Computed values

DFT (r2SCAN) gives B2 RhAl [Pm-3m] (-1.5% uniaxial strain along [111]) a ρλ figure of merit for basal-plane transport of 17.29 10⁻¹⁶ Ω m², a c-axis resistivity–mean free path product of 17.60 10⁻¹⁶ Ω m², a strain energy of 3.057 meV/atom and a uniaxial tensile stress (negative in compression) of -5.005 GPa.
DFT (PBE) predicts that hcp magnesium metal [No. 194] (pressure: 6 GPa) has a ρλ figure of merit for basal-plane transport of 9.958 10⁻¹⁶ Ω m² and a c-axis resistivity–mean free path product of 9.046 10⁻¹⁶ Ω m².
DFT-LDA gives B2 AgCd (+2.4% [111] uniaxial strain) a ρλ figure of merit for basal-plane transport of 8.830 10⁻¹⁶ Ω m², a c-axis resistivity–mean free path product of 8.566 10⁻¹⁶ Ω m² and a uniaxial tensile stress (negative in compression) of 3.221 GPa.
DFT (PBEsol) predicts that hcp cadmium metal [No. 194] has a ρλ figure of merit for basal-plane transport of 13.20 10⁻¹⁶ Ω m² and a c-axis resistivity–mean free path product of 10.54 10⁻¹⁶ Ω m².
DFT (r2SCAN) predicts that tetragonal lanthanum dicarbide has a ρλ figure of merit for basal-plane transport of 14.72 10⁻¹⁶ Ω m² and a c-axis resistivity–mean free path product of 9.553 10⁻¹⁶ Ω m².
DFT (PBEsol) predicts that RuIr [No. 123] (lattice fixed to that of NbIr) has a ρλ figure of merit for basal-plane transport of 3.952 10⁻¹⁶ Ω m², a c-axis resistivity–mean free path product of 4.723 10⁻¹⁶ Ω m², a VRH Poisson's ratio of 0.161, a speed of sound (longitudinal, polycrystalline) of 4.991 km s⁻¹, a S-wave velocity of the polycrystalline material of 3.174 km s⁻¹ and a Debye temperature derived from elastic moduli of 416.1 K.
DFT (r2SCAN) predicts that HfMoN₂ [No. 187] (lattice fixed to that of HfNbN₂) has a ρλ figure of merit for basal-plane transport of 11.26 10⁻¹⁶ Ω m² and a c-axis resistivity–mean free path product of 12.85 10⁻¹⁶ Ω m².
DFT (PBEsol) predicts that NbTaAl2 [I4/mmm] has a ρλ figure of merit for basal-plane transport of 14.79 10⁻¹⁶ Ω m² and a c-axis resistivity–mean free path product of 8.403 10⁻¹⁶ Ω m².
DFT (PBEsol) predicts that α-titanium [No. 194] ((0001) biaxial strain, ε∥ = +3%, ε⊥ = 0) has a ρλ figure of merit for basal-plane transport of 11.85 10⁻¹⁶ Ω m², a c-axis resistivity–mean free path product of 11.06 10⁻¹⁶ Ω m² and a mean in-plane stress (negative in compression) of 7.255 GPa.
DFT (PBEsol) gives PdCu₂Sn [No. 187] a ρλ figure of merit for basal-plane transport of 8.055 10⁻¹⁶ Ω m² and a c-axis resistivity–mean free path product of 8.357 10⁻¹⁶ Ω m².
DFT (r2SCAN) predicts that NiAs-type IrSn [No. 194] (biaxially strained by +1.6% in the (0001) plane) has a ρλ figure of merit for basal-plane transport of 10.03 10⁻¹⁶ Ω m², a c-axis resistivity–mean free path product of 14.29 10⁻¹⁶ Ω m², a strain energy of 7.470 meV/atom and a mean in-plane stress (negative in compression) of 3.838 GPa.
DFT (PBE) gives fcc aluminum (-2% [001] uniaxial strain) a ρλ figure of merit for basal-plane transport of 5.038 10⁻¹⁶ Ω m², a c-axis resistivity–mean free path product of 5.242 10⁻¹⁶ Ω m² and a uniaxial tensile stress (negative in compression) of -1.866 GPa.